Calculated properties

According to LDA on r2SCAN+rVV10 geometries, a free-standing Hf0.5Zr0.5O2 slab (parent phase: monoclinic P21/c, orientation: (111), cation layers: 6) (Hf and Zr in alternate planes, bare, doped with 1 Ti for Hf per 49 Å² cell, dopants in the outermost cation layer) (remark: not checked against measurements) has a dopant formation energy with rutile TiO2 as source and monoclinic HfO2 as sink of -0.110 eV per Ti and a dopant-induced shift in the vacuum-level step ΔE_vac (dopant side minus far side) of 0.23 eV.

According to one-shot HSE06 on r2SCAN+rVV10 orbitals and geometries, a free-standing ZrO2 slab (parent phase: monoclinic P21/c, orientation: (111), cation layers: 6) (bare, doped with 1 Ti for Zr per 49 Å² cell, dopants in the second cation layer) (remark: not checked against measurements) has a dopant formation energy with rutile TiO2 as source and monoclinic ZrO2 as sink of 0.230 eV per Ti.

According to PBEsol on r2SCAN+rVV10 geometries, a t-HfO2 (101) slab in vacuum (P42/nmc, 6 cation layers) (indexed on a 3.6 × 3.6 × 5.2 Å cell, with 2 H2O taken up on each face, doped with 1 Ti for Hf per 45 Å² cell, dopants in the outermost cation layer at the face with the lower vacuum level before doping) (remark: not checked against measurements; includes the doped film's leaving its phase) has a dopant formation energy with rutile TiO2 as source and monoclinic HfO2 as sink of -0.320 eV per Ti.